DFT results

BaCaMgAu2 [I-4m2] by LDA+SOC => DOS near E_F (about ±0.2 eV) 0.607 states/eV per atom
tetragonal Mo3Ge [P4/mmm, no. 123] by DFT (LDA) => DOS near E_F (about ±0.2 eV) 1.068 states/eV per atom, mean Fermi velocity ⟨v_F⟩ 3.807 10⁵ m/s
orthorhombic Cu3Ti [Pmmn, no. 59], -3% uniaxial strain along [010] by AM05 => DOS near E_F (about ±0.2 eV) 0.680 states/eV per atom
tetragonal MoYGe [P4/nmm, no. 129] by LDA (VWN) => DOS near E_F (about ±0.2 eV) 0.891 states/eV per atom, largest atomic spin magnetic moment 0.000 Bohr magnetons
Zr2GaC [P63/mmc] by DFT-HSE06 => DOS near E_F (about ±0.2 eV) 0.246 states/eV per atom
rhombohedral CGeSi8 [R3m, no. 160] by DFT-HSE06 => DOS near E_F (about ±0.2 eV) 0.021 states/eV per atom
cubic NiNb3 [Pm-3n, no. 223] by DFT-PBEsol => DOS near E_F (about ±0.2 eV) 1.141 states/eV per atom, Voigt–Reuss–Hill shear modulus 84.69 GPa, polycrystalline Young's modulus (Hill) 222.3 GPa, elastic modulus C11 373.5 GPa, elastic modulus C12 109.5 GPa, elastic modulus C44 62.46 GPa
orthorhombic GeTe (germanium telluride) [Cmcm, no. 63] by SG4 => DOS near E_F (about ±0.2 eV) 0.239 states/eV per atom, mean Fermi velocity ⟨v_F⟩ 4.776 10⁵ m/s
tetragonal CoLuPO [P4/nmm, no. 129], +1.5% biaxial strain in the (001) plane by LDA (VWN) => DOS near E_F (about ±0.2 eV) 0.443 states/eV per atom, spin polarisation near the Fermi level -10.78 %, largest atomic spin magnetic moment 0.317 Bohr magnetons
tetragonal ZnCuPt [I4mm, no. 107] by DFT-PBEsol => DOS near E_F (about ±0.2 eV) 0.251 states/eV per atom, mean Fermi velocity ⟨v_F⟩ 8.818 10⁵ m/s, Voigt–Reuss–Hill shear modulus 51.57 GPa, polycrystalline Young's modulus (Hill) 141.4 GPa, elastic modulus C11 227.5 GPa, elastic modulus C12 161.6 GPa
Zr3Cu3SiGe2 [P-62m] by r2SCAN+D3(BJ) => DOS near E_F (about ±0.2 eV) 0.503 states/eV per atom
Au3Ag3Al2 [P-62m] by DFT-r2SCAN => DOS near E_F (about ±0.2 eV) 0.217 states/eV per atom
hexagonal AuInO2 [P63/mmc, no. 194] by rev-vdW-DF2 => DOS near E_F (about ±0.2 eV) 0.185 states/eV per atom
TiAg5 [P4/mmm], on the lattice of ZrAg5 by HISS => DOS near E_F (about ±0.2 eV) 0.331 states/eV per atom, spin polarisation near the Fermi level 6.93 %, largest atomic spin magnetic moment 1.347 Bohr magnetons
BaCrF6 [R-3m], -0.5% biaxial strain in the (0001) plane by r2SCAN+rVV10 (remark: doubtful: the run may have ended in a false, metastable or unconverged electronic or spin state) => DOS near E_F (about ±0.2 eV) 0.626 states/eV per atom, spin polarisation near the Fermi level 100 %
cubic Sn2La [Fd-3m, no. 227] by optB88-vdW => DOS near E_F (about ±0.2 eV) 0.875 states/eV per atom
cubic Lu4NO3 [Pm-3m, no. 221], on the lattice of Sc4NO3 by TPSS => DOS near E_F (about ±0.2 eV) 0.229 states/eV per atom
ε-SnCu3 [Pmmn, no. 59], +1.5% shear strain between [010] and [100] by DFT-r2SCAN => DOS near E_F (about ±0.2 eV) 0.257 states/eV per atom, strain energy 0.664 meV atom⁻¹, shearing stress 0.971 GPa
orthorhombic Pd2WTi3 [Cmmm, no. 65] by SG4 => DOS near E_F (about ±0.2 eV) 0.942 states/eV per atom
hexagonal IrRu7 [P-6m2, no. 187] by WC => DOS near E_F (about ±0.2 eV) 0.763 states/eV per atom
tetragonal HgAu2GeTe4 [I-42m, no. 121] by DFT-HSE06 => DOS near E_F (about ±0.2 eV) 0.027 states/eV per atom
HfZr2Pt3In3 [Amm2] by DFT-PBEsol => DOS near E_F (about ±0.2 eV) 0.333 states/eV per atom, Voigt–Reuss–Hill shear modulus 59.94 GPa, polycrystalline Young's modulus (Hill) 159.4 GPa, Hill-averaged Poisson ratio 0.330, speed of sound (longitudinal, polycrystalline) 4.344 km/s, v_t (polycrystal) 2.188 km/s
tetragonal Ga3Ni2Co [P4/mmm, no. 123], at 6 GPa by OFR2 => DOS near E_F (about ±0.2 eV) 0.498 states/eV per atom
Sn3SiGe4 [Cm], -3% uniaxial strain along [001] by AM05 => DOS near E_F (about ±0.2 eV) 0.105 states/eV per atom
eta-AuSn4 [Ccce], +1.6% biaxial strain in the (010) plane, other dimensions held by DFT-PBEsol => DOS near E_F (about ±0.2 eV) 0.469 states/eV per atom, strain energy 5.258 meV atom⁻¹, direction-averaged in-plane stress σ_ip (positive for tension) 2.047 GPa
tetragonal GaPtRh2 [P4/mmm, no. 123] by N12 => DOS near E_F (about ±0.2 eV) 0.816 states/eV per atom, mean Fermi velocity ⟨v_F⟩ 3.992 10⁵ m/s
rhombohedral GaCo3Mg2 [R-3m, no. 166], +1% biaxial strain in the (0001) plane by DFT-PBEsol => DOS near E_F (about ±0.2 eV) 0.933 states/eV per atom, spin polarisation near the Fermi level -55.10 %, largest atomic spin magnetic moment 1.269 Bohr magnetons, strain energy 2.305 meV atom⁻¹, direction-averaged in-plane stress σ_ip (positive for tension) 2.498 GPa
D019 Co3W, -2% uniaxial strain along [0001] by DFT-r2SCAN => DOS near E_F (about ±0.2 eV) 0.623 states/eV per atom, spin polarisation near the Fermi level 14.45 %, largest atomic spin magnetic moment 0.585 Bohr magnetons, strain energy 5.480 meV atom⁻¹, uniaxial stress σ (positive in tension) -7.175 GPa
hexagonal Mn3N [P-6m2, no. 187] by DFT (LDA) => DOS near E_F (about ±0.2 eV) 0.643 states/eV per atom, mean Fermi velocity ⟨v_F⟩ 3.495 10⁵ m/s
CoCu2 [C2/m], on the lattice of IrCu2 by DFT (LDA) => DOS near E_F (about ±0.2 eV) 1.048 states/eV per atom, spin polarisation near the Fermi level -69.96 %, largest atomic spin magnetic moment 1.563 Bohr magnetons
rhombohedral Sc4S [R-3m, no. 166] by optB88-vdW => DOS near E_F (about ±0.2 eV) 1.385 states/eV per atom
tetragonal In2GaAsBi2 [I-4m2, no. 119], on the lattice of In2GaAsSb2 by DFT-r2SCAN => DOS near E_F (about ±0.2 eV) 0.026 states/eV per atom